First-principles data

Crystal & Space group & System & Theory & Remark & Result & lab value \\
\hline
LaScSe2 & R-3m & - & MS-B86bl & - & E_form -1.77 eV per atom & - \\
Rb3OI & Pm-3m & - & N12 & doubtful & total (electronic + ionic) dielectric constant 12.6 & - \\
Cd3SnS2Se2 & Cmmm & fixed Pb3SnS2Se2 cell & mTASK & - & density of electronic states g(E) within roughly 0.2 eV on either side of the Fermi level 0.059 states/eV per atom & - \\
fergusonite lutetium orthoniobate & - & uniaxial [100] strain of +1.6% & DFT (PBEsol) & - & total (electronic + ionic) dielectric constant 21.9 & unstrained LuNbO4 (C2/c): static permittivity = 17.4 (ceramic, microwave frequency (GHz)) \\
Ca4N2ClI & R-3m & - & DFT-LDA & - & electron band mass 0.52 mₑ & - \\
Zn2TeSe & Cm & (001) in-plane biaxial strain of +1.6% & DFT (PBEsol) & - & mean atomic volume 30.2 Å3/atom & - \\
SnGe2O6 & P-31m & - & LDA (VWN) & doubtful & hole effective mass (harmonic mean over directions) 3.924 mₑ & - \\
MgPt2Si & I4/mmm & - & DFT (PBEsol) & - & density of electronic states g(E) within roughly 0.2 eV on either side of the Fermi level 0.692 states/eV per atom; mean Fermi speed 4.228 10⁵ m/s; isotropically averaged Drude plasma energy 6.204 eV; Drude plasma frequency for light polarized in the basal plane 4.936 eV; Drude plasma frequency for light polarized along c 8.169 eV; ρ0λ averaged over transport directions 8.697 10⁻¹⁶ Ω m² & - \\
NaAlSiSe4 & I-4 & - & hybrid DFT (HSE06) & - & E_form -0.90 eV per atom & - \\
Ti3TaIn2 & P4/mmm & - & DFT (r2SCAN) & - & density of electronic states g(E) within roughly 0.2 eV on either side of the Fermi level 0.627 states/eV per atom & - \\
La6AsP3Se2 & C2 & (100) in-plane biaxial strain of +0.8% & hybrid DFT (HSE06) & - & density of electronic states g(E) within roughly 0.4 eV on either side of the Fermi level 0.277 states/eV per atom; E_strain 1.386 meV per atom; mean biaxial stress (tension positive) 0.992 GPa & - \\
TiNbWAl & P4mm & at 7.5 GPa & DFT (r2SCAN) & - & a-axis length 3.237 Å; c-axis lattice parameter 6.032 Å; crystal density 9.239 g/cc; ⟨dNN⟩ 2.722 Å; shortest Al–X distance (X in the first shell) 2.746 Å; longest center-to-vertex distance in the Al coordination polyhedron 3.237 Å & - \\
Si3CSn2 & Imm2 & (100) in-plane biaxial strain of -1.5% & rVV10 & - & density of electronic states g(E) within roughly 0.2 eV on either side of the Fermi level 0.130 states/eV per atom & - \\
KTlCl4 & I4_1/a & - & DFT (r2SCAN) & - & mean high-frequency relative permittivity 2.895; long-wavelength index of refraction (isotropic average) 1.701 & - \\
Sn2TaSe4Te2 & P3m1 & - & PET-OMAD-S (machine-learned potential) & doubtful: it includes the strain energy of another functional's geometry & E_form -0.34 eV per atom & - \\
barium carbonate (BaCO3) & Imm2 & - & hybrid DFT (HSE06) & - & E_form -2.35 eV per atom & BaCO3 (Pnma): formation enthalpy = -1216 kJ/mol, or -2.521 eV/atom (298 K) \\
Mn3HgTe4 & R3m & - & DFT (r2SCAN) & not the ground state & E_form -0.46 eV per atom & - \\
PdAgZn & I4mm & - & DFT (r2SCAN) & - & E_form -0.28 eV per atom & - \\
Ta2WVC4 & Pmm2 & - & optB88-vdW & - & density of electronic states g(E) within roughly 0.2 eV on either side of the Fermi level 0.771 states/eV per atom & - \\
MgMn3SeSTe2 & Pm & - & HSEsol & not the ground state & magnetic moment 1.88 μ_B/atom & - \\
Ti4AgAl3 & I4/mmm & fixed Sc4AgAl3 cell & DFT-LDA & - & density of electronic states g(E) within roughly 0.2 eV on either side of the Fermi level 1.250 states/eV per atom & - \\
TaIrPtNi & I-4m2 & - & PET-OMat-S (machine-learned potential) & - & G_Hill 110.2 GPa; E_Hill 289.5 GPa; elastic stiffness c11 341.6 GPa; elastic stiffness c12 205.3 GPa; elastic stiffness c13 215.1 GPa; elastic stiffness c33 378.8 GPa & - \\
BeCd4Se3Te2 & Imm2 & at 2 GPa & hybrid DFT (HSE06) & - & longest center-to-vertex distance in the Te coordination polyhedron 2.772 Å; change in cell volume -3.667 % & - \\
Ti4ZrN4 & I4/m & - & rev-vdW-DF2 & - & density of electronic states g(E) within roughly 0.2 eV on either side of the Fermi level 0.485 states/eV per atom & - \\